DFT results

crystal, symmetry, system, method, mean Te 3d5/2 core-level shift due to screening [eV]
Cu2 K4 Te5, Imm2, element: Te, DFT (r2SCAN), 0.58